Calculated properties

Within r2SCAN+rVV10, the reaction Ge-Se + H2 → Ge-H + H-Se of one molecule with one Ge-Se bond in GeSe in the amorphous state (at one 2.4 Å bond picked for a low product, with the attacked Ge bonded to 4 Se, and the leaving Se to 2 Ge at an angle of 94° to the bond) (remark: not checked against measurements; a learned potential made the glass) is found to have an energy of the pre-reaction complex relative to the gas-phase molecule and the bare glass of 0.18 eV. Within PBE0-D3(BJ) on r2SCAN+rVV10 geometries, the reaction B-O + H2 → B-H + H-O of one molecule with one B-O bond in borosilicate glass (Si30B8O72 model, Si:B = 15:4) (at one 1.37 Å bond picked for a low transition state, with the attacked B bonded to 3 O, and the leaving O to 1 B and 1 Si at an angle of 125° to the bond) (remark: not checked against measurements; the glass is a bond-switching model) is found to have an energy of the pre-reaction complex relative to the gas-phase molecule and the bare glass of -0.09 eV.